First-principles data

r²SCAN+rVV10 gives NaAg2Bi3Se6 (C2/m) an electrons per atom (filled shells, Ag 4d) of 9.9, a band centre from the valence band top (filled shells, Ag 4d) of -3.48 eV, an electrons per atom (filled shells, Bi 6s) of 2.0, a band centre from the valence band top (filled shells, Bi 6s) of -10.53 eV, an electrons per atom (filled shells, Bi 6p) of 2.3 and an electrons per atom (filled shells, Se 4p) of 4.7.
DFT (r2SCAN) predicts that monoclinic Sc4SiAsS2 (P2/m) has an electrons per atom (filled shells, As 4p) of 4.1, a band centre from the Fermi level (filled shells, As 4p) of -3.23 eV, an electrons per atom (filled shells, S 3p) of 4.8 and a band centre from the Fermi level (filled shells, S 3p) of -5.07 eV.
r²SCAN+U gives monoclinic FeSn2F6 (P2_1/c) an electrons per atom (filled shells, F 2p) of 5.7 and a band centre from the valence band top (filled shells, F 2p) of -5.18 eV.
DFT (r2SCAN) gives monoclinic In3Sn (C2/m) an electrons per atom (filled shells, Sn 5p) of 2.3 and a band centre from the Fermi level (filled shells, Sn 5p) of -3.10 eV.
DFT (r2SCAN) gives rhombohedral HfZr2NbZn8 (R3m) an electrons per atom (filled shells, Hf 5d) of 3.6, a band centre from the Fermi level (filled shells, Hf 5d) of -1.64 eV, an electrons per atom (filled shells, Zr 4d) of 3.6, a band centre from the Fermi level (filled shells, Zr 4d) of -1.67 eV, an electrons per atom (filled shells, Nb 4d) of 4.8 and a band centre from the Fermi level (filled shells, Nb 4d) of -1.42 eV.
r²SCAN+rVV10 gives triclinic C18H34MnN4O14 (P-1) an electrons per atom (filled shells, C 2p) of 2.4, a band centre from the valence band top (filled shells, C 2p) of -6.65 eV, an electrons per atom (filled shells, O 2p) of 4.9 and a band centre from the valence band top (filled shells, O 2p) of -5.45 eV.
r²SCAN+U predicts that monoclinic CuFeCm2O6 (P2_1/c) has an electrons per atom (filled shells, Cu 3d) of 9.0, a band centre from the valence band top (filled shells, Cu 3d) of -4.62 eV, an electrons per atom (filled shells, Fe 3d) of 5.7, a band centre from the valence band top (filled shells, Fe 3d) of -5.85 eV, an electrons per atom (filled shells, Cm 6d) of 1.2 and a band centre from the valence band top (filled shells, Cm 6d) of -3.43 eV.
DFT (r2SCAN) gives Y3ZrAl8 (P3m1) an electrons per atom (filled shells, Y 4d) of 2.3, a band centre from the Fermi level (filled shells, Y 4d) of -1.86 eV, an electrons per atom (filled shells, Zr 4d) of 3.1, a band centre from the Fermi level (filled shells, Zr 4d) of -1.49 eV, an electrons per atom (filled shells, Al 3p) of 2.2 and a band centre from the Fermi level (filled shells, Al 3p) of -3.18 eV.
DFT (r2SCAN) gives orthorhombic Y(TeO3)Cl (Pnma) an electrons per atom (filled shells, Cl 3p) of 5.6, a band centre from the valence band top (filled shells, Cl 3p) of -1.28 eV, an electrons per atom (filled shells, O 2p) of 5.0 and a band centre from the valence band top (filled shells, O 2p) of -2.06 eV.
DFT (r2SCAN) gives V6MnSi (Pm-3) an electrons per atom (filled shells, V 3d) of 4.0, a band centre from the Fermi level (filled shells, V 3d) of -1.75 eV, an electrons per atom (filled shells, Mn 3d) of 5.8, a band centre from the Fermi level (filled shells, Mn 3d) of -2.38 eV, an electrons per atom (filled shells, Si 3p) of 3.2 and a band centre from the Fermi level (filled shells, Si 3p) of -3.84 eV.
r²SCAN+rVV10 predicts that anti-Ruddlesden-Popper Sr4P2O (I4/mmm) has an electrons per atom (filled shells, P 3p) of 4.9, a band centre from the valence band top (filled shells, P 3p) of -0.94 eV, an electrons per atom (filled shells, O 2p) of 5.4 and a band centre from the valence band top (filled shells, O 2p) of -3.08 eV.
r²SCAN+U gives tetragonal TlBa2YCu2O7 (P4/mmm) an electrons per atom (filled shells, Tl 6s) of 1.0, a band centre from the valence band top (filled shells, Tl 6s) of -5.13 eV, an electrons per atom (filled shells, Tl 6p) of 0.8, a band centre from the valence band top (filled shells, Tl 6p) of -2.22 eV, an electrons per atom (filled shells, Ba 5p) of 5.9 and a band centre from the valence band top (filled shells, Ba 5p) of -10.71 eV.
DFT (r2SCAN) predicts that trigonal Mg6Rh2Pd (P-3m1) has an electrons per atom (filled shells, Rh 4d) of 9.0, a band centre from the Fermi level (filled shells, Rh 4d) of -2.11 eV, an electrons per atom (filled shells, Pd 4d) of 9.7 and a band centre from the Fermi level (filled shells, Pd 4d) of -3.44 eV.
DFT (r2SCAN) gives tetragonal MgPdPt2 (P4/mmm) an electrons per atom (filled shells, Pd 4d) of 9.4, a band centre from the Fermi level (filled shells, Pd 4d) of -3.00 eV, an electrons per atom (filled shells, Pt 5d) of 9.1 and a band centre from the Fermi level (filled shells, Pt 5d) of -3.10 eV.
r²SCAN+U predicts that orthorhombic Na2BiCrF8 (Cmmm) has an electrons per atom (filled shells, Bi 6s) of 1.9, a band centre from the valence band top (filled shells, Bi 6s) of -8.17 eV, an electrons per atom (filled shells, Bi 6p) of 0.9, a band centre from the valence band top (filled shells, Bi 6p) of -4.86 eV, an electrons per atom (filled shells, Cr 3d) of 3.8 and a band centre from the valence band top (filled shells, Cr 3d) of -2.09 eV.
r²SCAN+rVV10 predicts that C6H6N4O2 (P-1) has an electrons per atom (filled shells, N 2p) of 3.7 and a band centre from the valence band top (filled shells, N 2p) of -4.48 eV.
r²SCAN+rVV10 predicts that Nb2WSe6 (C2/m) has an electrons per atom (filled shells, Nb 4d) of 4.1, an electrons per atom (filled shells, W 5d) of 5.0, a band centre from the Fermi level (filled shells, W 5d) of -2.90 eV, an electrons per atom (filled shells, Se 4p) of 4.3 and a band centre from the Fermi level (filled shells, Se 4p) of -3.26 eV.
DFT (r2SCAN) predicts that trigonal La3InAl2 (P-3m1) has an electrons per atom (filled shells, La 5d) of 2.2, a band centre from the Fermi level (filled shells, La 5d) of -1.83 eV, an electrons per atom (filled shells, La 4f) of 0.1, a band centre from the Fermi level (filled shells, La 4f) of -1.01 eV, an electrons per atom (filled shells, In 5s) of 1.2 and a band centre from the Fermi level (filled shells, In 5s) of -5.43 eV.
DFT (r2SCAN) gives Sc5Ga2Te (I4/mcm) an electrons per atom (filled shells, Te 5s) of 1.7, a band centre from the Fermi level (filled shells, Te 5s) of -12.91 eV, an electrons per atom (filled shells, Te 5p) of 4.5 and a band centre from the Fermi level (filled shells, Te 5p) of -4.77 eV.
r²SCAN+rVV10 predicts that monoclinic BiSn5Se6 (C2/m) has an electrons per atom (filled shells, Se 4p) of 4.5 and a band centre from the Fermi level (filled shells, Se 4p) of -3.98 eV.
DFT (r2SCAN) gives tetragonal Sr3Cu2Sc2O5S2 (I4/mmm) an electrons per atom (filled shells, Cu 3d) of 9.8, a band centre from the valence band top (filled shells, Cu 3d) of -1.88 eV, an electrons per atom (filled shells, Sc 3d) of 1.3, a band centre from the valence band top (filled shells, Sc 3d) of -3.91 eV, an electrons per atom (filled shells, O 2p) of 5.1 and a band centre from the valence band top (filled shells, O 2p) of -3.34 eV.
r²SCAN+U predicts that monoclinic Mg2WMoO6 (P2_1/c) has an electrons per atom (filled shells, W 5d) of 3.3, a band centre from the valence band top (filled shells, W 5d) of -5.21 eV, an electrons per atom (filled shells, Mo 4d) of 4.1, a band centre from the valence band top (filled shells, Mo 4d) of -3.35 eV, an electrons per atom (filled shells, O 2p) of 5.1 and a band centre from the valence band top (filled shells, O 2p) of -4.50 eV.
DFT (r2SCAN) gives tungsten bronze K2LaTa5O15 an electrons per atom (filled shells, K 3p) of 6.0, a band centre from the valence band top (filled shells, K 3p) of -11.53 eV, an electrons per atom (filled shells, La 5d) of 1.1, a band centre from the valence band top (filled shells, La 5d) of -2.79 eV, an electrons per atom (filled shells, La 4f) of 0.2 and a band centre from the valence band top (filled shells, La 4f) of -1.61 eV.
DFT (r2SCAN) gives CaLa7 (Fm-3m) an electrons per atom (filled shells, La 5d) of 2.4, a band centre from the Fermi level (filled shells, La 5d) of -0.82 eV, an electrons per atom (filled shells, La 4f) of 0.1 and a band centre from the Fermi level (filled shells, La 4f) of -0.52 eV.
DFT (r2SCAN) predicts that tetragonal La2Pd3GeSi4 (P-4m2) has an electrons per atom (filled shells, La 5d) of 2.3, a band centre from the Fermi level (filled shells, La 5d) of -2.80 eV, an electrons per atom (filled shells, La 4f) of 0.2, a band centre from the Fermi level (filled shells, La 4f) of -2.05 eV, an electrons per atom (filled shells, Pd 4d) of 9.2 and a band centre from the Fermi level (filled shells, Pd 4d) of -4.13 eV.
r²SCAN+U gives tetragonal Tl2FeCrF6 (I4/mmm) an electrons per atom (filled shells, Tl 6s) of 1.9, a band centre from the valence band top (filled shells, Tl 6s) of -4.61 eV, an electrons per atom (filled shells, Tl 6p) of 0.5, a band centre from the valence band top (filled shells, Tl 6p) of -5.86 eV, an electrons per atom (filled shells, Fe 3d) of 6.1 and a band centre from the valence band top (filled shells, Fe 3d) of -3.91 eV.
DFT (r2SCAN) gives orthorhombic LaEuPt2Ge4 (Amm2) an electrons per atom (filled shells, La 5d) of 2.1, a band centre from the Fermi level (filled shells, La 5d) of -2.64 eV, an electrons per atom (filled shells, La 4f) of 0.2, a band centre from the Fermi level (filled shells, La 4f) of -1.87 eV, an electrons per atom (filled shells, Eu 5d) of 1.7 and a band centre from the Fermi level (filled shells, Eu 5d) of -3.30 eV.
DFT (r2SCAN) gives hexagonal Hf6BSb2 (P-62m) an electrons per atom (filled shells, Sb 5p) of 3.5 and a band centre from the Fermi level (filled shells, Sb 5p) of -4.22 eV.
DFT (r2SCAN) gives Nd2MgSnO6 (P21/c) an electrons per atom (filled shells, O 2p) of 5.1 and a band centre from the valence band top (filled shells, O 2p) of -1.48 eV.
r²SCAN+U predicts that monoclinic Ba3Mo2O8 (C2) has an electrons per atom (filled shells, Ba 5p) of 5.9, a band centre from the valence band top (filled shells, Ba 5p) of -12.88 eV, an electrons per atom (filled shells, Mo 4d) of 3.6, a band centre from the valence band top (filled shells, Mo 4d) of -5.42 eV, an electrons per atom (filled shells, O 2p) of 4.9 and a band centre from the valence band top (filled shells, O 2p) of -4.30 eV.
DFT (r2SCAN) predicts that rhombohedral YPdGe2 (R-3m) has an electrons per atom (filled shells, Ge 4p) of 2.8 and a band centre from the Fermi level (filled shells, Ge 4p) of -3.45 eV.
DFT (r2SCAN) gives orthorhombic LaY2Al (Immm) an electrons per atom (filled shells, Al 3p) of 2.2 and a band centre from the Fermi level (filled shells, Al 3p) of -1.59 eV.